Simulation summary

the gas-phase reaction Zn(N(CH3)2)(C2H5) → ZnH(C2H5) + CH3NCH2 was studied in transition-state theory on r2SCAN-D4//PBE0-D3(BJ) with Lindemann falloff (remark: the same calculation in ωB97M-V missed its lab check on main-group rates), where its log10 of the rate constant in s⁻¹ (300 °C, in 100 Pa of N2) equals -1.8.
gaseous SiF(OSiH3) (name: fluoro(siloxo)silicon) was studied in ωB97M-V//ωB97X-D3(BJ), where its change in the cation's energy on relaxing from the neutral's geometry equals -0.80 eV.
Within r2SCAN + SOC + Boltzmann transport with a constant relaxation time, InAuSr in Pnma (at the r2SCAN equilibrium geometry, lattice constants ordered b < a < c) (remark: the same calculation in r2SCAN missed its lab check on Hall coefficients for a constant mean free path; the mean Hall coefficient's sign depends on the scattering that is assumed) is found to have an ordinary weak-field Hall coefficient at 295 K (negative if electron-like) (field along a) of 7.51 ×10⁻¹⁰ m³/C, an ordinary weak-field Hall coefficient at 295 K (negative if electron-like) (field along b) of -7.23 ×10⁻¹⁰ m³/C, an ordinary weak-field Hall coefficient at 295 K (negative if electron-like) (field along c) of 3.33 ×10⁻¹⁰ m³/C and an ordinary weak-field Hall coefficient at 295 K (negative if electron-like) (averaged over directions) of 1.20 ×10⁻¹⁰ m³/C.
A Ga atom (bonded to 4 O; to 5 O without the defect; 2.22 Å from the defect) at an O vacancy (charge +2; the missing O was bonded to 2 In and 1 Ga; nearest metals Ga at 2.2 Å, In at 2.5 Å, In at 2.6 Å, Ga at 3.1 Å and In at 3.4 Å) in amorphous oxide with a metal composition of In:Ga:Zn = 1:4:1 was studied in LAK on r2SCAN geometries (remark: such values missed their lab check; a learned potential made the glass), where its quadrupole coupling C_Q of ⁷¹Ga equals -7.5 MHz.
Within optB86b-vdW on r2SCAN geometries, tin impurity atoms dissolved in Ti2N in P4_2/mnm (Δμ_i ≤ 0 and vacancy E_f ≥ 0 as the only bounds on the rich limits, no limits from other compounds) (remark: not checked against measurements) is found to have an equilibrium activation energy of diffusion as an interstitial, from its most stable site (Ti-rich) of 2.65 eV and an equilibrium activation energy of diffusion as an interstitial, from its most stable site (N-rich) of 4.83 eV.
BeTa2 in I4/mcm ((100) single crystal, in-plane transport perpendicular to [001], fully diffuse surface scattering (p = 0)) was studied in r2SCAN + a Boltzmann size-effect model (remark: not checked against measurements; its bulk resistivity comes from a calculation that missed its lab check), where its square-wire resistivity at 295 K (5 nm wide) equals 60.1 μΩ cm, its square-wire resistivity at 295 K (10 nm wide) equals 47.6 μΩ cm and its square-wire resistivity at 295 K (20 nm wide) equals 41.6 μΩ cm.
Within PBEsol ΔSCF on r2SCAN+rVV10 geometries, a Si atom (in HI2Si; bonded to H and 2 I, and to O of the surface) of reacted SiH2I2 (split into HI2Si (on O) and H (on Si)) on dried amorphous SiO2 surface with strained, exposed Si and a free OH density of 1.4 nm⁻² (surface coverage 0.69 nm⁻²) (remark: not checked against measurements; one small patch, and a learned potential made the glass; the surface is metastable, as it has a lower form; other products may be lower) is found to have a core-level Si 2p3/2 binding-energy shift (relative to Si bonded to 2 H and 2 I in gaseous SiH2I2) of -0.18 eV.
Within r2SCAN+rVV10, the band of the symmetric B-Cl stretch of Cl bonded to B (mixed with the motion of the slab's own bonds; Si-B stretch of B bonded to two Cl and Si; one mode per cell) at the reacting site after the step BCl3(g) → BCl2* + Cl* (at the two atoms of one dimer (bare Si and bare Si)) on otherwise H-terminated Si(001)-2×1 (2.4 nm² supercell) (remark: the product may have lower forms) is found to have a harmonic wavenumber of 451 cm-1.
Ge-substituted wurtzite GaN (cation-site fraction 12.5%) with compensating cation vacancies (cation-site fraction 4.17%) (stress-free, Ga40Ge6N48 SQS supercell, one configuration) was studied in r2SCAN+rVV10, where its volume per cation site equals 22.49 Å³, its c/a ratio equals 1.626 and its mean internal parameter u equals 0.3772.
Within r2SCAN with semicore states, a Zn atom (bonded to 5 O at 1.89 to 2.37 Å) in amorphous oxide with a metal composition of In:Ga:Zn = 2:2:1 (no defects, quench #7) (remark: such values missed their lab check; a learned potential made the glass; the sign means little, as η is near 1) is found to have a quadrupole coupling C_Q of ⁶⁷Zn of -26.7 MHz.
Within r2SCAN meta-GGA, H in bcc W at the Σ = 3 symmetric tilt boundary, GB plane (112), rotation axis [1-10] (solute coverage of one atom per 0.74 nm²) (remark: this method missed its lab check) is found to have a segregation energy from an interstitial site in bulk W (negative if bound) (most stable site) of -0.65 eV.
Within r2SCAN+rVV10, a freestanding (-101)-oriented monoclinic HfO2 (P21/c) thin film with a thickness of 8 cation layers (3 H2O(ads) per side per cell, cell area 35 Å²) (remark: not checked against measurements) is found to have an energy relative to the bulk monoclinic (P21/c) phase and free H2O at 0 K of -69.8 meV per cation.
Within rev-vdW-DF2//r2SCAN+rVV10, WF6 adsorbed on β-Si3N4(0001) with 6.0 OH and 6.0 NH per nm² (coverage 0.67 per nm², intact) (remark: not checked against measurements; the surface is metastable, as it has a lower form; a bond of the surface opens) is found to have an adsorption energy (negative if bound) of -0.37 eV.
A random distribution of nitrogen vacancies in W2N in I4_1/amd (19% of N sites, equivalent to 6.2 per 100 total lattice sites) was studied in LDA on PBEsol geometries, where its density of states at the Fermi level equals 0.47 states/(eV atom).
Within r2SCAN+rVV10, a Hf atom (in Cl3Hf; bonded to 3 Cl, and to Cu of the surface) of the adsorbed product of the step HfCl4 → HfCl3* + Cl* on clean Cu(111) surface (surface coverage 1.14 nm⁻²) (remark: the product may have lower forms) is found to have a bond length Hf-Cl of 2.33 Å, a bond length Hf-Cu (to the surface) of 2.48 Å and a height above the adsorbate-free surface's top heavy atom of 2.3 Å.
Within scalar-relativistic MP2, the Fe + Xe system (two neutral atoms in free space) (lowest-lying state found, measured from the free-atom dissociation limit) (remark: not checked against measurements) is found to have an interaction energy (2 Å apart) of 3.462 eV, an interaction energy (2.2 Å apart) of 1.821 eV, an interaction energy (2.6 Å apart) of 0.863 eV, an interaction energy (2.8 Å apart) of 0.639 eV, an interaction energy (3 Å apart) of 0.389 eV and an interaction energy (3.25 Å apart) of 0.180 eV.